First-principles data

harmonic transition-state theory on r2SCAN+rVV10//rev-vdW-DF2 run on RuO₂* → RuO* + O* on the Al-terminated RuAl(100) surface (remark: the same calculation in rev-vdW-DF2 missed its lab check on barriers; an earlier saddle may be higher; only an estimate, as no saddle converged) finished: log10 of the forward rate constant in s⁻¹ (200 °C) = 2.8, log10 of the forward rate constant in s⁻¹ (300 °C) = 4.4, log10 of the forward rate constant in s⁻¹ (400 °C) = 5.6, log10 of the backward rate constant in s⁻¹ (300 °C, per site at unit coverages) = 8.3, log10 of the reaction probability per collision from the gas (300 °C) = 0.0
HSE06 on r2SCAN+rVV10 geometries run on unsupported 3-cation-layer Hf₀.₅Zr₀.₅O₂ (1̄11) slab cleaved from the monoclinic P21/c phase, layered Hf/Zr ordering, 4 adsorbed H₂O per face, 44 Å² surface cell (remark: not checked against measurements; some molecules are loosely bound and turn easily; sensitive to the arrangement of H; the k-mesh can miss a band edge) finished: electron affinity (from the bulk band edge, mean of both faces) = 0.93 eV
optB88-vdW//rev-vdW-DF2 run on CH₂CHCH(ads) → CHCHCH(ads) + H(ads) on the Cu(111) surface (remark: the same calculation in rev-vdW-DF2 missed its lab check) finished: activation barrier from the adsorbed reactant = 1.10 eV
r2SCAN+rVV10 run on NH₂-functionalized Si(100)-(2×1) with one NH₂/H pair on each dimer, identically oriented throughout the row, reaction NH2* + aniline → NHPh* + NH3 (surface group's replacement), 1.18 nm² surface cell finished: length of the new Si-N bond in the product = 1.75 Å
transition-state theory on r2SCAN+rVV10 run on amorphous SiO₂ with 4.1 OH/nm², (cyclopentadienyl)tris(dimethylamido)hafnium adsorbed on a full inhibitor layer of butylphosphonic acid (bound by BuPO3H2 + OH* → PC4H10O3* + H2O; 3.4 per nm²), 1.45 nm² supercell, gas pressure 10 Pa (remark: not checked against measurements; one patch of a glass that a learned potential made; the slab has a lower form; with estimated vibrations) finished: log10 of the equilibrium fractional coverage by the intact molecule, ignoring reactions (250 °C) = -9.4
DD-r2SCAN run on monoclinic ZrO₂, Cr atom occupying a Zr lattice site, total magnetic moment 1 μB for q = +1 and 2 μB for q = 0 (remark: the host also self-traps holes; such values missed their lab check) finished: vertical photoionization energy (hole release from charge +1) = 2.36 eV
hybrid DFT (HSE06) run on wurtzite GaN in P63mc, Re on Ga's site, in its lowest form at each charge (remark: not checked against measurements) finished: change in formation energy at a hydrostatic volume change of -1.5% (charge +2, Fermi level at the valence band top) = 102 meV, change in formation energy at a hydrostatic volume change of +1.5% (charge +2, Fermi level at the valence band top) = -98 meV, change in formation energy at -2% biaxial strain in the (001) plane (charge +2, Fermi level at the valence band top) = 379 meV, change in formation energy at +2% biaxial strain in the (001) plane (charge +2, Fermi level at the valence band top) = -100 meV, change in formation energy at -1% strain under uniaxial stress along [100] in the most favourable orientation (charge +2, Fermi level at the valence band top) = 138 meV, change in formation energy at +1% strain under uniaxial stress along [100] in the most favourable orientation (charge +2, Fermi level at the valence band top) = 8 meV
r2SCAN+rVV10 run on Si₃₂C₁₆O₄₈H₃₂ model of organosilicate glass (SiCOH) in which one bridge in four is CH₂, reaction Si-O + HF → Si-F + H-O of one molecule with one Si-O bond, pristine network before the molecule arrives, at one representative 1.63 Å bond from the attacked Si in its SiO4 unit to the leaving O, which bridges 2 Si at 144° (remark: the glass is a bond-switching model) finished: Bader charge of the attacked Si = 3.28 e, Bader charge of the leaving O = -1.64 e
r2SCAN-D4//ωB97X-D3(BJ) run on gas-phase ion-pair formation e⁻ + Rh(MeCp)(CO)2 → Rh(CO)2⁺ + MeCp⁻ + e⁻ (remark: not checked against measurements; a ground state's spin is unsure) finished: thermochemical threshold energy at 0 K = 10.18 eV
DFT (r2SCAN) run on (323) twin grain boundary of β-Sn (remark: r2SCAN puts another bulk phase lower; a lower structure may exist; may depend on the cell's size; the boundary is a wide layer) finished: radius of the largest interstitial hole, to the nearest nucleus = 2.85 Å
LAK on r2SCAN geometries run on amorphous InGaZnO4 of low density (5.53 g/cm³), O atom (bonded to 1 In, 1 Ga and 1 Zn at 1.78 to 2.15 Å), defect-free, quenched sample 4 (remark: such values missed their lab check; a learned potential made the glass) finished: quadrupole coupling C_Q of ¹⁷O = 4.97 MHz
DFT (r2SCAN) run on amorphous In-Ga-Zn-O (In:Ga:Zn = 1:4:1), Zn atom (bonded to 5 O; 3.14 Å from the defect) at an O vacancy holding one H (charge +1; as H on metal; the missing O was bonded to 3 Ga; nearest metals Ga at 1.8 Å, Ga at 2.0 Å, Ga at 2.2 Å, Ga at 3.1 Å and Zn at 3.1 Å) (remark: such values missed their lab check; a learned potential made the glass; the sign means little, as η is near 1) finished: quadrupole coupling C_Q of ⁶⁷Zn = -15.8 MHz, field-gradient asymmetry η = 0.94
DFT (r2SCAN) run on H interstitial in amorphous In-Zn-O (In:Zn = 1:3), total charge -1, r(H–Zn) = 1.69 Å, r(H–In) = 1.87 Å, r(H···O) = 2.41 Å to the nearest O (remark: a learned potential made the glass; this method's wavenumbers just missed their lab check) finished: highest harmonic wavenumber of H = 1528 cm-1, Bader charge of H = -0.41 e
transition-state theory on r2SCAN+rVV10 run on amorphous hydrogenated silicon carbonitride (a-SiCN:H) containing 39 at.% hydrogen (Si₃₆N₂₂C₂₈H₅₄ model), reaction Si-H + HF → Si-F + H2 of one molecule with one Si-H bond, at one 1.5 Å bond picked for a low product, with the attacked Si bonded to 1 H, 2 N and 1 C, and the leaving H to 1 Si (remark: not checked against measurements; the glass is a bond-switching model; no tunnelling or back reaction) finished: log10 of the prefactor in s⁻¹ (including the zero-point term, 25 °C) = 13.2, log10 of the rate constant in s⁻¹ (once the molecule is beside the bond, 400 °C) = 2.1, log10 of the rate per bond in s⁻¹ (in equilibrium with the gas at 1 bar, 400 °C) = -1.3, log10 of the prefactor in s⁻¹ (including the zero-point term, 400 °C) = 12.5, log10 of the rate constant in s⁻¹ (once the molecule is beside the bond, 900 °C) = 6.3, log10 of the rate per bond in s⁻¹ (in equilibrium with the gas at 1 bar, 900 °C) = 1.9
r2SCAN ΔSCF on r2SCAN+rVV10 geometries run on bare monoclinic-phase HfO₂ (1̄11) substrate, S atom (bonded to H and C, and to Hf of the surface; donating an H bond to O) of intact adsorbed EtSH, θ = 0.76 nm⁻² (remark: not checked against measurements; at best metastable, as a reacted form is lower) finished: core-level S 2p3/2 binding-energy shift (relative to S bonded to H and C in gaseous EtSH) = -0.78 eV, initial-state part of the S 2p3/2 shift (relative to S bonded to H and C in gaseous EtSH) = 0.92 eV, final-state (screening) part of the S 2p3/2 shift (relative to S bonded to H and C in gaseous EtSH) = -1.70 eV
RPBE//rev-vdW-DF2 run on the reaction MoCp(CO)2(NO)(g) + 4/9 (CH3)2NNH2(g) → Mo(s) + 5/6 CpH(g) + 4/9 CH3NCH2(g) + 3/2 CO2(g) + 4/3 HCN(g) + 1/18 N2(g) (remark: this method missed its lab check, putting depositions too far uphill) finished: electronic reaction energy = 0.05 eV, reaction free energy with each gas at 1 bar (200 °C) = -1.99 eV, reaction free energy with each gas at 1 bar (300 °C) = -2.37 eV, reaction free energy with each gas at 1 bar (400 °C) = -2.76 eV